With PBEsol on HSE06 geometries, we obtain for the B–O complex (B_Si–O_N) in β-Si3N4 (space group P6_3/m) (charge -1, spin 1/2, on the N site with 3 Si at a mean 1.74 Å, about C1 symmetry, nucleus: Si with 4 N at 1.71 to 1.74 Å, 4.56 Å from the atom with the most spin) (remark: this charge is never the stable one; the isotropic part lacks core polarization) a ²⁹Si Fermi contact term of -52.4 MHz and an axial spin-dipolar term b of the ²⁹Si A-tensor (A∥ = a_iso + 2b) of -2.33 MHz.
Calculations on the Al–N complex (Al_Si–N_Si) in Si (charge -1, spin 1/2, about Cs symmetry, nucleus: Si with 4 Si at 2.36 Å, 5.87 Å from the atom with the most spin) with r2SCAN on HSE06 geometries (remark: the isotropic part lacks core polarization) yield a ²⁹Si Fermi contact term of -19.0 MHz and an axial spin-dipolar term b of the ²⁹Si A-tensor (A∥ = a_iso + 2b) of -1.88 MHz.
Calculations on Au on Si's site in alpha-quartz SiO2 (space group P3221) (charge +1, spin 1, about C1 symmetry, nucleus: Si with 4 O at 1.60 to 1.67 Å, 3.2 Å from the atom with the most spin, mean of 2 alike) with r2SCAN on HSE06 geometries (remark: the isotropic part lacks core polarization) yield a ²⁹Si Fermi contact term of 7.17 MHz and an axial spin-dipolar term b of the ²⁹Si A-tensor (A∥ = a_iso + 2b) of -0.21 MHz.
With PBEsol on HSE06 geometries, we obtain for the Si–vacancy complex (Si_C–V_C) in 4H-SiC (4H polytype, charge -1, spin 1/2, on the quasi-cubic site of C and the quasi-cubic site of C, about C1 symmetry, nucleus: Si with 3 C at 1.90 to 1.96 Å, 2.89 Å from the atom with the most spin) (remark: the isotropic part lacks core polarization) a ²⁹Si Fermi contact term of -240 MHz and an axial spin-dipolar term b of the ²⁹Si A-tensor (A∥ = a_iso + 2b) of -16.6 MHz.
With DD-PBE0 on HSE06 geometries, we obtain for a Si vacancy (V_Si) in zincblende Si0.5Ge0.5 (an ordered alloy, charge -1, spin 3/2, about Td symmetry, nucleus: Si with 4 Ge at 2.40 to 2.41 Å, 4.76 Å from the atom with the most spin, mean of 12 alike) (remark: the isotropic part lacks core polarization) a ²⁹Si Fermi contact term of 0.83 MHz and an axial spin-dipolar term b of the ²⁹Si A-tensor (A∥ = a_iso + 2b) of -0.13 MHz.
Calculations on the C–C complex (C_N–C_N) in sinoite (Si2N2O) (charge +1, spin 1/2, about C1 symmetry, nucleus: Si with 1 O at 1.62 Å, 2 N at 1.71 to 1.72 Å and 1 C at 1.83 Å, 1.83 Å from the atom with the most spin) with r2SCAN on HSE06 geometries (remark: this charge is never the stable one; the isotropic part lacks core polarization) yield a ²⁹Si Fermi contact term of 26.6 MHz and an axial spin-dipolar term b of the ²⁹Si A-tensor (A∥ = a_iso + 2b) of -1.03 MHz.
With DD-PBE0 on HSE06 geometries, we obtain for a hafnium–oxygen divacancy (V_Hf–V_O) in zircon-type HfSiO4 (charge -3, spin 1/2, about Cs symmetry, nucleus: Si with 3 O at 1.63 Å, with the most spin) (remark: the isotropic part lacks core polarization) a ²⁹Si Fermi contact term of -848 MHz and an axial spin-dipolar term b of the ²⁹Si A-tensor (A∥ = a_iso + 2b) of -53.3 MHz.